Crystal & Symmetry & System & Functional & Work function [eV] & expt. \\
\hline
FeNb$_{4}$P & P4/mcc & (001) surface, outermost layer 4 Nb, subsurface FeP & r2SCAN & 4.18 & - \\
Fe$_{5}$B$_{2}$ & Cmmm & (010) surface, outermost layer Fe, subsurface Fe and Fe & r2SCAN & 3.73 & - \\
orthorhombic PdSi & - & (011) surface, outermost layer Si, subsurface Pd & r2SCAN & 4.80 & - \\
L21 AlTiCu$_{2}$ & - & (111) surface, outermost layer Cu, subsurface Al & r2SCAN & 3.61 & - \\
AlZnBa & Cmcm & (010) surface, outermost layer Ba, subsurface Zn & r²SCAN+rVV10 & 2.39 & - \\
AuLa & Cmcm & (110) surface, outermost layer La, subsurface Au & r2SCAN & 2.39 & - \\
pyrochlore Ru$_{2}$Gd$_{2}$O$_{7}$ & - & (110) surface, outermost layer a half-occupied layer of O, subsurface a half-occupied layer of GdRu, a half-occupied layer of O and GdRuO$_{3}$ & r2SCAN & 4.19 & - \\
Bi$_{4}$HfScCa$_{2}$ & P2/m & (100) surface, outermost layer a half-occupied layer of Bi, subsurface Bi and CaHf & r²SCAN+rVV10 & 4.49 & - \\
Ni4GeSi3 & Pm & (10-1) surface, ending in Si over Si and Ni & r2SCAN & 5.10 & - \\
NiMo$_{2}$B$_{2}$ & Immm & (112) surface, outermost layer B, subsurface Mo & r2SCAN & 4.92 & - \\
CuIrNi$_{2}$Sc$_{4}$ & R$\bar{3}$m & (10$\bar{1}$1) surface, outermost layer Sc, subsurface Ni, Sc and Ir & r2SCAN & 3.00 & - \\
Mn$_{12}$Tm & I$\bar{4}$m2 & (101) surface, outermost layer a half-occupied layer of Mn, subsurface TmMn$_{2}$ & r2SCAN & 3.85 & - \\
GdZnSn2 & P4/nmm & (112) surface, ending in Sn over Gd2Zn2Sn2 & r2SCAN & 3.97 & - \\
PtRh$_{3}$Y$_{2}$ & R$\bar{3}$m & (01$\bar{1}$2) surface, outermost layer a half-occupied layer of Y, subsurface 2 Rh & r2SCAN & 3.53 & - \\
Sc3ZnO & Pm-3m & (111) surface, ending in Sc3Zn over O & r2SCAN & 3.96 & - \\
perovskite-type YRh3B & Pm-3m & (110) surface, ending in 2 Rh over YRhB & r2SCAN & 4.13 & - \\
Nb$_{2}$GeSiSb$_{2}$ & P$\bar{4}$m2 & (101) surface, outermost layer Sb, subsurface Si & r2SCAN & 4.81 & - \\
Ga$_{2}$Au$_{2}$HfSc & P$\bar{6}$m2 & (10$\bar{1}$0) surface, outermost layer a half-occupied layer of Au, subsurface 2 Ga & r2SCAN & 4.38 & - \\
Ru$_{3}$W & Pmm2 & (010) surface, outermost layer 2 Ru, subsurface WRu & r2SCAN & 4.58 & - \\
GaPt$_{5}$P & P4/mmm & (001) surface, outermost layer a half-occupied layer of P, subsurface 2 Pt & r2SCAN & 5.62 & - \\
Al$_{2}$Ga$_{4}$La$_{3}$ & C2/m & (100) surface, outermost layer Ga, subsurface Al & r2SCAN & 3.94 & - \\
Cu$_{2}$La$_{2}$GeSi & P$\bar{6}$m2 & (0001) surface, outermost layer La, subsurface CuSi & r2SCAN & 3.20 & - \\
Sn$_{10}$Y$_{11}$ & I4/mmm & (101) surface, outermost layer 2 Sn, subsurface Y & r2SCAN & 4.08 & - \\
C & R-3m & (0001) surface, ending in C over C & r²SCAN+rVV10 & 4.32 & C (graphite): work function 4.47 eV ((0001) face, highly oriented pyrolytic graphite, tape-cleaved reference, UPS) \\